Relaxed structures from a DFT study of the aqueous cleavage of the Ga-N bond of Ga(OH)2(H2O)-NHGa(OH)2(H2O) (a cluster model of GaN) by H2SO4; 3 further explicit waters, its parts already together

They can include metastable forms and fragments. Learned potentials proposed many of the starting structures.

An intermediate (2 Ga, 17 H, 1 N, 13 O and 1 S atoms, singlet), relaxed in B3LYP-D4 in a continuum of water:
34
pbc="F F F"
O 2.647 -3.416 1.735
Ga 1.669 -1.871 1.559
O 2.695 -0.555 0.707
O 0.826 -1.264 3.12
N 0.108 -1.892 0.369
Ga -0.862 -0.153 0.145
O -0.391 -0.121 -1.84
O -2.632 -1.146 -0.313
O 0.669 1.105 0.548
O -3.418 3.221 -0.82
S -2.743 1.99 -1.203
O -1.735 2.218 -2.274
O -3.685 0.923 -1.612
O -1.979 1.47 0.021
O -1.318 -0.218 2.129
O 2.215 -0.486 -1.986
O 0.737 3.018 -1.298
H 2.718 0.239 -2.387
H 3.56 -0.379 1.104
H 0.72 3.913 -0.927
H 1.403 -0.76 3.713
H -0.562 -2.582 0.723
H -0.705 0.716 -2.256
H -2.531 -1.953 -0.845
H 0.746 1.843 -0.125
H 1.557 0.647 0.605
H -1.58 0.64 2.5
H -3.193 -0.521 -0.851
H 2.235 -4.029 2.362
H -0.509 -0.546 2.658
H 2.501 -0.51 -1.037
H 0.388 -2.237 -0.554
H -0.155 2.883 -1.695
H 0.605 -0.187 -1.973

The products' complex (2 Ga, 17 H, 1 N, 13 O and 1 S atoms, singlet), relaxed in B3LYP-D4 in a continuum of water:
34
pbc="F F F"
O -1.74 -1.228 -1.378
Ga -1.767 0.393 -0.056
O -3.066 1.32 -1.055
O -0.427 -0.704 1.048
N -3.204 -0.578 1.048
Ga 1.984 -1.494 -1.603
O 0.558 -2.347 -0.75
O -1.6 1.849 1.365
O 1.123 -0.295 -2.72
O 2.222 1.702 -0.12
S 2.881 0.623 0.636
O 3.044 -0.595 -0.287
O 4.215 0.987 1.09
O 2.012 0.197 1.766
O 0.484 2.145 2.92
O -0.236 1.231 -1.095
O 3.156 -2.599 -2.477
H -1.807 -0.948 -2.305
H -2.644 1.919 -1.687
H 0.392 -0.247 1.368
H 1.743 0.26 -3.216
H -3.123 -1.596 0.971
H -0.059 -1.454 0.497
H -1.791 2.732 1.012
H -4.147 -0.325 0.741
H -3.137 -0.347 2.043
H -0.788 1.941 1.961
H -0.902 -1.771 -1.301
H 1.13 1.468 2.61
H 0.291 1.917 3.842
H 0.174 0.644 -1.808
H 0.562 1.508 -0.578
H 3.786 -3.009 -1.866
H 0.684 -3.297 -0.615

The reactants' complex (2 Ga, 17 H, 1 N, 13 O and 1 S atoms, singlet), relaxed in B3LYP-D4 in a continuum of water:
34
pbc="F F F"
O -0.786 -0.357 3.759
Ga -0.371 -0.136 1.985
O 1.604 -0.566 2.411
O -0.464 -1.714 0.853
N 0.276 1.472 1.071
Ga 1.287 1.268 -0.627
O 0.892 -0.18 -1.898
O -0.441 2.203 -1.526
O 2.384 2.607 -1.264
O -1.446 -0.585 -2.914
S -2.556 -0.671 -1.921
O -2.544 0.613 -1.122
O -3.844 -0.839 -2.595
O -2.301 -1.795 -0.977
O 2.66 0.16 0.198
O -2.31 0.347 1.453
O 1.802 -2.253 -0.44
H -1.724 -0.197 3.937
H 2.174 -0.317 1.601
H -1.177 -1.722 0.132
H 0.391 -2.008 0.43
H 0.918 1.945 1.716
H -0.033 -0.302 -2.298
H -0.343 2.352 -2.48
H 1.195 -1.068 -1.59
H 1.886 3.315 -1.694
H -2.983 -0.275 1.773
H -1.266 1.648 -1.42
H 3.546 0.547 0.141
H 1.796 -1.491 2.629
H -0.502 2.123 0.933
H -2.458 0.444 0.458
H 2.334 -3.053 -0.56
H 2.405 -1.515 -0.154
